hexagonal La2O3 (space group P-3m1), F on O's site next to a vacancy of La, charge -3, spin 1/2, on the O site with 4 La at a mean 2.39 Å, about Cs symmetry, nucleus: La with 7 O at 2.31 to 2.72 Å, 3.96 Å from the atom with the most spin, mean of 2 alike
functional: DD-PBE0 on HSE06 geometries
remark: hardly checked against measurements for such a metal; the orbital term is left out, and may be large; the isotropic part lacks core polarization
isotropic hyperfine constant a<sub>iso</sub> of ¹³⁹La: 17.2 MHz
anisotropic ¹³⁹La hyperfine coupling constant b (A∥ = a + 2b): 0.27 MHz